{"formula": "AgInTeSe", "sg": "R3m", "case": "(10-11) surface, ending in Se over In and, on the other side, ending in Ag over Te", "xc": "r²SCAN+rVV10", "mean E_surf [J/m2]": 0.38, "average isotropic surface stress (positive = tensile) [N/m]": 1.2}
{"formula": "Ga4 Ti2 Zr1", "sg": "#139", "case": "(110) facet, terminated by Ga over 2 Ti and, on the other side, terminated by ZrGa2 over Ga", "xc": "r2SCAN meta-GGA", "mean E_surf [J/m2]": 1.79, "average isotropic surface stress (positive = tensile) [N/m]": 2.6}
{"formula": "C8H8BF2LiN2O4", "sg": "#11", "case": "(010) facet, terminated by N (out of ON) over C, 2 H, C, C, 2 H, 2 H, C, C, 2 H, C, ON, O, C, LiBF2, C, O, ON, C, 2 H, C, C, 2 H, 2 H, C, C, 2 H, C, ON and O and, on the other side, terminated by O (out of ON) over O, C, LiBF2, C, O, ON, C, 2 H, C, C, 2 H, 2 H, C, C, 2 H, C, ON, O, C, LiBF2, C, O, ON and C", "xc": "r²SCAN+rVV10", "mean E_surf [J/m2]": 0.22, "E_SS − E_V (filled surface states) [eV]": 0.27, "average isotropic surface stress (positive = tensile) [N/m]": 0.0}
{"formula": "Al6 Co1 Fe5", "sg": "#10", "case": "(011) facet, terminated by Al over Fe, Al and Co and, on the other side, terminated by Fe over Al and Fe", "xc": "r2SCAN meta-GGA", "mean E_surf [J/m2]": 2.21, "average isotropic surface stress (positive = tensile) [N/m]": 1.4}
{"formula": "Ag5 As1 Se4", "sg": "#1", "case": "(01-1) facet, terminated by Ag over Se and, on the other side, terminated by Se over As", "xc": "r²SCAN+rVV10", "mean E_surf [J/m2]": 0.56, "average isotropic surface stress (positive = tensile) [N/m]": -0.2}
{"formula": "O1 Ti1 Zr3", "sg": "#221", "case": "(111) facet, terminated by Zr3Ti over O and, on the other side, terminated by O over Zr3Ti", "xc": "r2SCAN meta-GGA", "mean E_surf [J/m2]": 1.87, "average isotropic surface stress (positive = tensile) [N/m]": 1.1}
{"formula": "Fe4 Sc1 Si2", "sg": "#58", "case": "(100) facet, terminated by Sc over Fe and, on the other side, terminated by Fe over Fe and Si", "xc": "r2SCAN meta-GGA", "mean E_surf [J/m2]": 2.30, "average isotropic surface stress (positive = tensile) [N/m]": 1.2}
{"formula": "niobium monosulfide", "sg": "#187", "case": "(10-10) facet, terminated by Nb over S and, on the other side, terminated by S over Nb", "xc": "r2SCAN meta-GGA", "mean E_surf [J/m2]": 1.23, "average isotropic surface stress (positive = tensile) [N/m]": 1.3}
{"formula": "Ni3 Sc4 Zn1", "sg": "#123", "case": "(100) facet, terminated by Sc2Ni2 over Sc2NiZn and, on the other side, terminated by Sc2NiZn over Sc2Ni2", "xc": "r2SCAN meta-GGA", "mean E_surf [J/m2]": 1.39, "average isotropic surface stress (positive = tensile) [N/m]": 1.5}
{"formula": "spinel zinc thioaluminate", "case": "(100) facet, terminated by half a plane of Zn over 2 S", "xc": "r2SCAN meta-GGA", "mean E_surf [J/m2]": 0.64, "E_SS − E_V (filled surface states) [eV]": 0.84, "unoccupied surface-state depth (E_c − E_ss) [eV]": 0.22, "average isotropic surface stress (positive = tensile) [N/m]": 0.5}
{"formula": "ZrTi3Cu2", "sg": "P4mm", "case": "(001) surface, ending in Ti over Ti and Cu and, on the other side, ending in Cu over Zr", "xc": "r2SCAN meta-GGA", "mean E_surf [J/m2]": 1.95, "average isotropic surface stress (positive = tensile) [N/m]": 0.9}
{"formula": "As2 P1 Ru3 Sc3", "sg": "#189", "case": "(11-21) facet, terminated by RuP over Sc and, on the other side, terminated by 2 As over 2 Sc", "xc": "r2SCAN meta-GGA", "mean E_surf [J/m2]": 1.51, "average isotropic surface stress (positive = tensile) [N/m]": 1.2}
{"formula": "Au1 Gd1 In1", "sg": "#189", "case": "(0001) facet, terminated by Au2In3 over Gd3Au and, on the other side, terminated by Gd3Au over Au2In3", "xc": "r2SCAN meta-GGA", "mean E_surf [J/m2]": 1.25, "average isotropic surface stress (positive = tensile) [N/m]": 1.0}
{"formula": "O7 V1 Y3", "sg": "#20", "case": "(110) facet, terminated by O over 2 O and, on the other side, terminated by O over O and O", "xc": "r2SCAN meta-GGA", "mean E_surf [J/m2]": 0.93, "E_SS − E_V (filled surface states) [eV]": 0.42, "average isotropic surface stress (positive = tensile) [N/m]": 1.4}
{"formula": "hexagonal MnPtGa", "sg": "P63/mmc", "case": "(10-11) surface, ending in Mn over Ga and, on the other side, ending in Ga over Pt", "xc": "r2SCAN meta-GGA", "mean E_surf [J/m2]": 1.55, "average isotropic surface stress (positive = tensile) [N/m]": 1.8}
{"formula": "ordered ZnTe0.25Se0.75", "sg": "#160", "case": "(10-116) facet, terminated by Zn4TeSe3 over Zn4TeSe3", "xc": "r²SCAN+rVV10", "mean E_surf [J/m2]": 0.49, "average isotropic surface stress (positive = tensile) [N/m]": 0.4}
{"formula": "La1 Ni2 Si1", "sg": "#166", "case": "(0001) facet, terminated by Ni over Si and, on the other side, terminated by La over Ni", "xc": "r2SCAN meta-GGA", "mean E_surf [J/m2]": 1.43, "average isotropic surface stress (positive = tensile) [N/m]": -0.1}
{"formula": "Ge1 Ni2 Zn3", "sg": "#227", "case": "(110) facet, terminated by NiZn2 over Ge and, on the other side, terminated by Ni2Zn2Ge over NiZn2", "xc": "r2SCAN meta-GGA", "mean E_surf [J/m2]": 1.43, "average isotropic surface stress (positive = tensile) [N/m]": 1.4}
{"formula": "Fe1 Ge1 Mn2", "sg": "#216", "case": "(111) facet, terminated by Mn over Ge and, on the other side, terminated by Mn over Fe", "xc": "r2SCAN meta-GGA", "mean E_surf [J/m2]": 1.70, "average isotropic surface stress (positive = tensile) [N/m]": 1.1}
{"formula": "Pd3In7", "sg": "Im-3m", "case": "(110) surface, ending in In over Pd and, on the other side, ending in Pd over In", "xc": "r2SCAN meta-GGA", "mean E_surf [J/m2]": 0.92, "average isotropic surface stress (positive = tensile) [N/m]": 0.3}
{"formula": "Ca12 In1 Zn5", "sg": "#71", "case": "(011) facet, terminated by 2 Ca over Zn", "xc": "r2SCAN meta-GGA", "mean E_surf [J/m2]": 0.64, "average isotropic surface stress (positive = tensile) [N/m]": 0.7}
{"formula": "Ge1 N4 Sn1 Zn2", "sg": "#82", "case": "(001) facet, terminated by Zn (out of ZnSn) over 2 N and, on the other side, terminated by Sn (out of ZnSn) over 2 N", "xc": "r2SCAN meta-GGA", "mean E_surf [J/m2]": 2.72, "average isotropic surface stress (positive = tensile) [N/m]": 0.9}
{"formula": "Rh1 Si3 Sm1", "sg": "#107", "case": "(001) facet, terminated by Sm over Si and, on the other side, terminated by Rh over 2 Si", "xc": "r2SCAN meta-GGA", "mean E_surf [J/m2]": 1.75, "average isotropic surface stress (positive = tensile) [N/m]": 0.9}
{"formula": "Ga4 Ho1 Ti2", "sg": "#139", "case": "(110) facet, terminated by HoGa2 over Ga and, on the other side, terminated by Ga over 2 Ti", "xc": "r2SCAN meta-GGA", "mean E_surf [J/m2]": 1.54, "average isotropic surface stress (positive = tensile) [N/m]": 2.1}